First-principles data

## KMnSbI6 (P312, No. 149)
DFT (LDA) results
largest local magnetic moment (spin contribution): 4.671 Bohr magnetons

## (11-20)-oriented TlMnSbI6 surface (P312, No. 149), slab thickness = 7.5 Å
HISS results
largest local magnetic moment (spin contribution): 4.657 Bohr magnetons

## Mg3IrO6 (R-3)
vdW-DF-C09 results
remark: not the ground state; doubtful: the moment doesn't fit the electron count, so bands are partly filled on this k-mesh
largest local magnetic moment (spin contribution): 1.343 Bohr magnetons

## NpSeO5 (P2_1/m, No. 11), atomically thin sheet, number of layers: 2
rVV10 results
largest local magnetic moment (spin contribution): 0.780 Bohr magnetons